## gaseous Ir(MeCp), name: (methylcyclopentadienyl)iridium
binary-encounter-Bethe (BEB) theory on G0W0 levels//ωB97X-D3(BJ) results
remark: not checked against measurements
peak electron-impact total ionization cross section (TICS): 24.5 Å²
electron energy E$_{max}$ at peak ionization cross section: 67 eV

## gaseous InMe, name: methylindium
G0W0@ωB97X-D3(BJ)//ωB97X-D3(BJ) results
remark: not checked against measurements
binding energy of occupied level 2, counted from the highest, with levels of like energy grouped: 12.0 eV
binding energy of occupied level 3, counted from the highest, with levels of like energy grouped: 13.3 eV
binding energy of occupied level 4, counted from the highest, with levels of like energy grouped: 21.1 eV
binding energy of occupied level 5, counted from the highest, with levels of like energy grouped: 24.1 eV

## RuAl (Pm$\bar{3}$m), S on Al's site near Al on Ru's site
PBEsol + defect scattering theory results
remark: not checked against measurements
residual resistivity per atomic percent in the dilute limit: 10.8 μΩ cm per at.%

## surface step Co(CH$_3$N(CH$_3$)CH$_2$CHN(CH$_3$)CH$_3$)Cl$_2$* → CoCl$_2$* + CH$_3$N(CH$_3$)CH$_2$CHN(CH$_3$)CH$_3$* on the Co(0001) surface
optB88-vdW//rev-vdW-DF2 results
remark: the same calculation in rev-vdW-DF2 missed its lab check
energy barrier for the surface reaction from the adsorbed initial state: 0.10 eV

## short-circuited MoN(0001)/Pca2_1-ZrO$_2$(001)/MoN(0001) heterostructure with each electrode terminated by its Mo plane, 8 cation monolayers, single-domain state, abrupt contacts to NiAs-type MoN strained onto the film, P defined relative to centrosymmetric cubic fluorite
TASK on r2SCAN+rVV10 geometries results
remark: the same calculation in HSE06 missed its lab check; the electrode is strained by up to 7.6%
electron Schottky barrier height with polarization pointing away from the interface: 1.41 eV
n-type SBH (polarization into the interface): 2.38 eV
φ$_{Bp}$ at the interface where P points from the electrode into the film: 3.71 eV
hole barrier height for polarization directed toward the interface: 2.73 eV

## amorphous phosphosilicate with a 1:8 phosphorus-to-silicon atom ratio (represented by Si$_{32}$P$_4$O$_{74}$), reaction P=O + H2 → P(H)-OH of one molecule with one P=O bond, for one 1.45 Å bond taken as typical, with the attacked P fourfold coordinated by O at 1.45, 1.57, 1.57 and 1.58 Å and the doubly bonded O 1-fold coordinated by P
r2SCAN+rVV10 results
remark: this method missed its lab check on reaction energies; the glass is a bond-switching model
reaction free energy ΔG (T = 25 °C, p = 1 bar for each gas): 1.38 eV
reaction free energy ΔG (T = 400 °C, p = 1 bar for each gas): 1.87 eV
reaction free energy ΔG (T = 900 °C, p = 1 bar for each gas): 2.53 eV

## a-InGaZnO (In:Ga:Zn = 3:1:1), 14 O atoms (those within 4 Å of the defect) at an O vacancy holding one H (charge +1; as H on metal; the missing O was bonded to 3 In; nearest metals In at 2.0 Å, In at 2.1 Å, In at 2.3 Å, Zn at 2.8 Å and Ga at 3.3 Å)
DFT (r2SCAN) results
remark: not checked against measurements; a learned potential made the glass; includes a lasting rearrangement of the glass; without the cell's charged background, about 0.2 eV higher per unit of positive charge
average defect-induced change in the initial-state O 1s binding energy of the same atoms: 0.05 eV

## α-cristobalite SiO$_2$(101) surface with 4.9 single silanols/nm², etch step (*O)ZrF3 + HF(g) → *OH + ZrF4(g) (HF breaking the last Zr-O back bond; once the site has reacted with 2 HF; Zr in place of the reacting Si atom; the site also has a dative bond to *OH), periodic slab with a lateral area of 1.63 nm²
HSE06-D3(BJ)//r2SCAN+rVV10 results
remark: r2SCAN+rVV10 missed its lab check on barriers; the saddle may be that of another motion
activation energy from the adsorbed state: 0.76 eV
ΔE‡ measured from the separated reactants: 0.21 eV
reverse energy barrier ΔE‡ relative to an intermediate: 0.90 eV
effective activation energy E$_a$,eff (largest rise from any state to any subsequent state, desorption included): 1.64 eV

## cuprite Cu$_2$O, Mg replacing Cu paired with Mg replacing Cu, charge state +2
DFT (r2SCAN) results
remark: such values missed their lab check, which had only other elements
initial-state Cu 2p core-level binding energy shift relative to the pristine crystal for an atom 2.8 Å from the defect center: 1.03 eV
initial-state Cu 2p core-level binding energy shift relative to the pristine crystal for an atom 3.0 Å from the defect center: 1.06 eV
initial-state Cu 2p BE shift vs. pristine bulk (one atom at 3.4 Å from the defect center, lower-valued of 2 distinct environments there): 0.37 eV
initial-state Cu 2p core-level shift (CLS, binding-energy scale) from pristine bulk for one atom in the shell 3.4 Å from the defect center, higher in value of the shell's 2 site classes: 1.06 eV
initial-state Cu 2p BE shift vs. pristine bulk (one atom at 4.4 Å from the defect center, lower-valued of 2 distinct environments there): 1.00 eV
initial-state Cu 2p core-level shift (CLS, binding-energy scale) from pristine bulk for one atom in the shell 4.4 Å from the defect center, higher in value of the shell's 2 site classes: 1.06 eV

## dimerized Si(100) (2×1) with a monolayer of Br, one on each dimer atom, In atom (in C2H6In; bonded to 2 C, and to Br of the surface) of reacted InMe3 (split into C2H6BrIn (with Br from the slab, with no bond to the surface) and CH3 (on Si)), surface coverage 0.85 nm⁻²
r2SCAN ΔSCF on r2SCAN+rVV10 geometries results
remark: not checked against measurements; other products may be lower
In 3d5/2 BE shift (ref. In with 3 C neighbors in InMe3 gas): -0.60 eV
In 3d5/2 initial-state shift vs. In bonded to 3 C in gas-phase InMe3: 0.76 eV
final-state term of the In 3d5/2 CLS (total minus initial-state part) relative to In bonded to 3 C in gaseous InMe3: -1.36 eV

## wurtzite AlN, Ca replacing Al paired with Ga replacing Al, charge +1, spin 1, about C1 symmetry, nucleus: Al with 4 N at 1.85 to 1.93 Å, 1.93 Å from the atom with the most spin
PBEsol on HSE06 geometries results
aluminum-27 nuclear quadrupole coupling eQV_zz/h: 7.63 MHz
integrated spin magnetization in the atom's Voronoi volume: 0.002 electrons

## single bismuth adatom at a close-packed step of Ni(100)
transition-state theory on r2SCAN+rVV10 with RPBE's prefactor results
remark: this method missed its lab check on barriers; the prefactor is assumed, and may be tenfold off
single-path rate of adatom descent at the step via atomic exchange at 25 °C: 2.4e-05 s⁻¹
single-path rate of adatom descent at the step via atomic exchange at 100 °C: 0.057 s⁻¹
single-path rate of adatom descent at the step via atomic exchange at 250 °C: 410 s⁻¹
single-path rate of adatom descent at the step via atomic exchange at 400 °C: 56000 s⁻¹